First-principles data

formula  system  theory  remark  result
SiO2(101) (α-cristobalite, 4.9 single silanols/nm²)  band of the bend of OH bonded to Hf and Si (one mode per cell) at the reacting site before the step O-HfCl3* + O → O-HfOCl2* + Cl (earlier: HfCl4 binds at O-H and loses Cl as HCl), supercell cross-section 1.6 nm²  DFT-PBEsol  not checked against measurements  infrared intensity (per cell, field normal to the surface) 110 km/mol
hydroxylated m-HfO2(-111) (2.3 terminal OH nm⁻², 2.3 bridging OH nm⁻²)  reaction O-TaCl4* + H2O → O-TaCl3(OH)* + HCl (co-reactant's ligand exchange; following O-H* + TaCl5 → O-TaCl4* + HCl; the grafted Ta is bonded to two O of the surface), slab area 1.31 nm² per cell  r²SCAN+rVV10  the reference surface relaxed to a lower form; the saddle covers only part of the step; the surface rearranged as it relaxed  Ta-O distance at the transition state (a bond that the reaction forms) 2.57 Å; H-O distance at the transition state (a bond that the reaction forms) 1.50 Å; H-Cl distance at the transition state (a bond that the reaction forms) 4.03 Å; O-H distance at the transition state (a bond that the reaction breaks, shorter of two) 0.96 Å; O-H distance at the transition state (a bond that the reaction breaks, longer of two) 1.05 Å; Hf-Cl distance at the transition state (a bond that the reaction breaks) 4.52 Å